Computed values

| compound | space group | system | functional | remark | surface energy [J/m^2] | expt. |
|---|---|---|---|---|---|---|
| tetragonal Bi₂Pd (100) surface | - | 6.7 Å thin film | DFT (PBEsol) | doubtful: it includes the strain energy of another functional's geometry | 0.66 | - |
| trigonal ordered Mg₀.₂₅Zn₀.₇₅O (112̄0) surface | P3m1, trigonal | 8.1 Å thin film | vdW-DF-C09 | doubtful: it includes the strain energy of another functional's geometry | 1.50 | - |
| rutile TiO₂ (001) surface | P4₂/mnm, tetragonal | 7.4 Å thin film | r2SCAN meta-GGA | doubtful: it includes the strain energy of another functional's geometry | 1.94 | TiO2 (rutile, P42/mnm): mean surface energy = 2.2 J/m² (calorimetry) |
| rocksalt ScN (001) surface | - | 18.0 Å thin film | LAK | doubtful: it includes the strain energy of another functional's geometry | 1.29 | - |
| Sr2ZrSnO6 | I4/m | (100) surface, 8.7 Å film | rigid-ion Morse (force field) | - | 1.76 | - |
| chalcopyrite CuGaSe₂ (110) surface | - | 6.0 Å thin film | PET-OMAD-S (machine-learned potential) | - | 0.35 | - |
| face-centered cubic Sn (111) surface | - | 8.2 Å thin film | r2SCAN meta-GGA | - | 0.28 | Sn (phase not stated): mean surface energy = 0.685 J/m² (at high temperature, zero creep) |
| CuAu-type NaBi (110) surface | - | 19.2 Å thin film | PET-MAD-S 1.6 (machine-learned potential) | - | 0.25 | - |
| TiV4Si3 | I4/mcm | (101) surface, 8.5 Å film | r2SCAN meta-GGA | doubtful: it includes the strain energy of another functional's geometry | 2.15 | - |
| TiNbRu2 | Fm-3m | (110) surface, 6.6 Å film | PET-OMAD-S (machine-learned potential) | - | 2.28 | - |
| HfZr2N3 | I4/mmm | (001) surface, 13.7 Å film | MACE-MPA-0 (machine-learned potential) | - | 1.38 | - |
| K2CuAs | Cmcm | (010) surface, 11.4 Å film | PET-OMAD-S+D3(BJ) (machine-learned potential) | - | 0.95 | - |
| ZrTiSi2 | P21/m | (100) surface, 10.3 Å film | PET-MAD-S 1.6 (machine-learned potential) | - | 1.90 | - |
| tetragonal NbP (110) surface | I4₁md, tetragonal | 8.2 Å thin film | DFT (PBEsol) | - | 2.49 | - |
| 2H-AlP (112̄0) surface | - | 5.8 Å thin film | DFT (PBEsol) | - | 0.97 | - |
| cubic Au₃Cd (111) surface | Pm3̄m, cubic | 4.9 Å thin film | DFT (PBE) | - | 0.59 | - |
| trigonal In₅AlN₆ (101̄0) surface | P31m, trigonal | 15.6 Å thin film | DFT (PBEsol) | - | 1.49 | - |
| RhCuAl4 | I422 | (100) surface, 6.0 Å film | PET-MAD-S 1.6 (machine-learned potential) | - | 1.73 | - |
| AgCoO2 | R-3m | (11-20) surface, 7.1 Å film | r2SCAN meta-GGA | doubtful: it includes the strain energy of another functional's geometry | 1.69 | - |
| VMoCo2Si2 | Pmn21 | (100) surface, 7.1 Å film | DFT (PBEsol) | - | 3.30 | - |
| FeCoB | Fmmm | (110) surface, 5.3 Å film | PET-OMat-S (machine-learned potential) | - | 2.67 | - |
| rhombohedral PbCdTe₂ (112̄0) surface | R3̄m, rhombohedral | 6.6 Å thin film | DFT (PBEsol) | - | 0.44 | - |
| tetragonal ordered SrZr₀.₅Ti₀.₅O₃ (100) surface | I4/m, tetragonal | 11.1 Å thin film | DFT-LDA | - | 1.29 | - |
| monoclinic BiSb₃SeTe₅ (010) surface | Cm, monoclinic | 8.5 Å thin film | revPBE | doubtful: it includes the strain energy of another functional's geometry | 0.14 | - |